DFT results

H atom loss from gaseous PH2(CF3) to form PH(CF3) by PBE0-D3(BJ)//ωB97X-D3(BJ) (remark: not checked against measurements) → BDE at 0 K 3.37 eV
F atom loss from gaseous BOF2 to form BOF by CCSD(T)//ωB97X-D3(BJ) (remark: not checked against measurements) → BDE at 0 K 3.09 eV